Calculated properties

Formula; Space group; Case; Functional; Result
cubic Laves phase LuAl2; -; -; r²SCAN+rVV10; heat of formation -0.55 eV atom⁻¹
hexagonal La2O3; -; carriers: both; a model fitted to full electron-phonon transport (PBEsol, on bands fitted to HSE06's); maximum n-type power factor (direction-averaged, from a model fitted to full matrix elements) 4.1 μW/(cm K²)
La2Pd2GeAs; P-6m2; -; DFT-r2SCAN; heat of formation -1.20 eV atom⁻¹
Na4ZnP2; R-3m, #166; -; r²SCAN+rVV10; "crystallographic density Dx 2.12 g/cm3; ΔE vs. competing phases 19 meV atom⁻¹; crystal binding energy relative to isolated atoms 2.39 eV atom⁻¹"
KBa3SnSb; Pmc2_1, #26; -; r²SCAN+rVV10; computed bandgap 0.50 eV
CaLuSe2; I4_1/amd, #141; -; r²SCAN, from the optical spectrum; free-carrier plasma energy 4.54 eV
Sb2S2BrCl; Pmc2_1, #26; -; a calculation of effective masses (r²SCAN on HSE06+D3's structure, without spin-orbit coupling); "avg. mh* 0.74 mₑ; DOS effective mass of electrons mde 1.79 mₑ; electron effective mass along the lightest direction (r2SCAN) 0.28 mₑ; electron effective mass in the heaviest direction 1.98 mₑ; CB to CB+1 separation ΔE at the CBM k-point 0.41 eV; valence-band DOS effective mass 1.13 mₑ"
Rb2SnP2; Ibam, #72; -; DFT-HSE06; computed Eg^dir 2.27 eV
Ca2WO5; Pna21; -; DFT-r2SCAN; "crystallographic density Dx 5.63 g/cm3; ΔE vs. competing phases 46 meV atom⁻¹; crystal binding energy relative to isolated atoms 6.24 eV atom⁻¹"
BaZr2P3; P-3m1; -; DFT-r2SCAN; volume per atom 22.5 Å3/atom
sulvanite Cu3NbSe4; P-43m; -; r²SCAN's bands fitted to HSE06's (with spin-orbit coupling); HSE06+SOC band gap of the bands used 2.23 eV
Cs2NbSCl5; I4mm; -; r²SCAN+rVV10; "hydrostatic piezoelectric coefficient dh 1.2 pC/N; minimum principal piezoelectric strain coefficient for a field along the polar axis 0.4 pC/N; highest piezoelectric charge constant in shear 2.8 pC/N; maximum thickness-shear electromechanical coupling coefficient k² 0.1 %"